{"formula": "Fr2LiAlF6", "sg": "P-3m1, No. 164", "case": "neutral interstitial fluorine, periodic cell with 30 atoms", "xc": "DFT-PBEsol", "cell spin magnetic moment [μ_B]": 1, "largest local spin magnetic moment μ_spin [μ_B]": 0.521}